1. beta-Si3N4 in P63/m, Ge on Si's site next to Si on N's site, charge +2, spin 1/2, on the N site with 3 Si at a mean 1.74 Å, about Cs symmetry, nucleus: Ge with 5 N at 2.50 to 2.87 Å and 3 Si at 2.50 to 2.83 Å, part of the defect and with the most spin: HSE06 (remark: the isotropic part lacks core polarization) principal ⁷³Ge hyperfine value (smallest in size) -19.3 MHz, principal ⁷³Ge hyperfine value (middle in size) 42.2 MHz, principal ⁷³Ge hyperfine value (largest in size) 43.4 MHz
2. Ge, Cu_Ge center, at the measured lattice, charge -1, spin 1, about C3v symmetry, nucleus: Ge with 4 Ge at 2.45 to 2.46 Å, 6.15 Å from the atom with the most spin, mean of 6 alike: HSE06 (remark: the ground state is unsure; probably depends on the cell's size; sensitive to the k-mesh; the isotropic part lacks core polarization) principal ⁷³Ge hyperfine value (smallest in size) -1.49 MHz, principal ⁷³Ge hyperfine value (middle in size) -1.60 MHz, principal ⁷³Ge hyperfine value (largest in size) -4.77 MHz
3. AlN, (Ge_Al–Y_Al) defect complex, charge 0, spin 1/2, about C1 symmetry, nucleus: Ge with 4 N at 1.91 to 1.96 Å, part of the defect and with the most spin: HSE06 (remark: this charge is never the stable one; the isotropic part lacks core polarization) principal ⁷³Ge hyperfine value (smallest in size) -250 MHz, principal ⁷³Ge hyperfine value (middle in size) -250 MHz, principal ⁷³Ge hyperfine value (largest in size) -282 MHz